DFT results

PBE run on Pb5SSe4 (space group I4/mmm), -2.25% biaxial strain in the (110) plane finished: energy relative to the unstrained cell = 13.29 meV/atom, mean in-plane stress, positive in tension = -3.383 GPa
PBEsol run on CeHf3Si4 (space group #6), +0.5% uniaxial strain along [100] finished: energy relative to the unstrained cell = 0.297 meV/atom, uniaxial stress, positive in tension = 1.085 GPa
CHGNet 0.3.0+D3(BJ) (machine-learned potential) run on Cd7HgS8 (space group Cm), -1% biaxial strain in the (010) plane finished: energy relative to the unstrained cell = 0.872 meV/atom, mean in-plane stress, positive in tension = -0.516 GPa
MEAM (force field) run on nickel monoaluminide (space group #166), -1.6% uniaxial strain along [1-100] finished: energy relative to the unstrained cell = 1.120 meV/atom, uniaxial stress, positive in tension = -1.813 GPa
PET-OMAD-S (machine-learned potential) run on TiWO5 (space group #38), +2.4% biaxial strain in the (010) plane finished: energy relative to the unstrained cell = 19.27 meV/atom, mean in-plane stress, positive in tension = 9.655 GPa
PBE run on ScPb2TaO6 (space group #38), +2% biaxial strain in the (001) plane, other dimensions held finished: energy relative to the unstrained cell = 9.450 meV/atom, mean in-plane stress, positive in tension = 5.048 GPa
PET-OMat-S (machine-learned potential) run on CoNiSi4 (space group #129), +3.6% shear strain between [001] and [100] finished: energy relative to the unstrained cell = 3.287 meV/atom, shear stress = 2.284 GPa
GFN1-xTB (tight binding) run on alpha-trisilicon tetranitride (space group #159), +3% biaxial strain in the (0001) plane, other dimensions held finished: energy relative to the unstrained cell = 26.53 meV/atom, mean in-plane stress, positive in tension = 11.80 GPa
PBEsol run on ordered Si0.5Sn0.5 (space group #156), -1.5% biaxial strain in the (0001) plane, other dimensions held finished: energy relative to the unstrained cell = 6.640 meV/atom, mean in-plane stress, positive in tension = -2.557 GPa
PBEsol run on ScInN2 (space group R-3m), -3% uniaxial strain along [0001] finished: energy relative to the unstrained cell = 10.60 meV/atom, uniaxial stress, positive in tension = -9.428 GPa
PET-MAD-S 1.6 (machine-learned potential) run on HfSTe, sheet, -1.2% biaxial strain in its plane finished: energy relative to the unstrained cell = 3.241 meV/atom, mean in-plane stress, positive in tension = -1.050 N/m
PET-MAD-S 1.6 (machine-learned potential) run on Hf2Nb2Mo2C5 (space group #8), +1.6% biaxial strain in the (001) plane finished: energy relative to the unstrained cell = 7.826 meV/atom, mean in-plane stress, positive in tension = 6.313 GPa
PBE run on zinc-blende ZnS, -1.5% biaxial strain in the (001) plane finished: energy relative to the unstrained cell = 3.295 meV/atom, mean in-plane stress, positive in tension = -1.405 GPa
MACE-MPA-0 (machine-learned potential) run on ordered Ge0.75Si0.25O2 (space group #148), +1.6% uniaxial strain along [1-100], other dimensions held finished: energy relative to the unstrained cell = 3.166 meV/atom, uniaxial stress, positive in tension = 7.185 GPa
PET-OMat-S (machine-learned potential) run on In3Ga3N4As2 (space group Cm), +1% biaxial strain in the (001) plane finished: energy relative to the unstrained cell = 1.065 meV/atom, mean in-plane stress, positive in tension = 0.994 GPa
rev-vdW-DF2 run on PbGe2SnTe5 (space group #156), +2% biaxial strain in the (0001) plane finished: energy relative to the unstrained cell = 3.276 meV/atom, mean in-plane stress, positive in tension = 0.887 GPa
PET-MAD-S 1.6 (machine-learned potential) run on 10H-SiC (space group P3m1), +2.4% uniaxial strain along [1-100] finished: energy relative to the unstrained cell = 7.993 meV/atom, uniaxial stress, positive in tension = 10.14 GPa
PBE run on alpha-CdSO4 (space group Pmn21), -3% uniaxial strain along [001] finished: energy relative to the unstrained cell = 2.557 meV/atom, uniaxial stress, positive in tension = -1.788 GPa
PBEsol run on zinc-blende hafnium(IV) carbide, -1.2% uniaxial strain along [111] finished: energy relative to the unstrained cell = 0.984 meV/atom, uniaxial stress, positive in tension = -1.632 GPa
CHGNet 0.3.0 (machine-learned potential) run on FeCoPt (space group Imm2), +2% uniaxial strain along [010] (remark: doubtful: it relaxed to a cell whose proportions differ from the given one's by over 8%) finished: energy relative to the unstrained cell = 0.343 meV/atom, uniaxial stress, positive in tension = 0.299 GPa
GFN1-xTB (tight binding) run on Al3P2As (space group #156), -1% uniaxial strain along [0001] finished: energy relative to the unstrained cell = 0.835 meV/atom, uniaxial stress, positive in tension = -1.249 GPa
r2SCAN run on Cd4HgSe5 (space group P3m1), +1.2% biaxial strain in the (0001) plane finished: energy relative to the unstrained cell = 1.897 meV/atom, mean in-plane stress, positive in tension = 0.969 GPa
PET-OMat-S (machine-learned potential) run on C16 Zr2Fe, +1.12% shear strain between [001] and [110] finished: energy relative to the unstrained cell = 0.151 meV/atom, shear stress = 0.208 GPa
PET-OMat-S (machine-learned potential) run on Al2ZrO5 (space group Cmcm), +1% biaxial strain in the (001) plane finished: energy relative to the unstrained cell = 2.006 meV/atom, mean in-plane stress, positive in tension = 2.752 GPa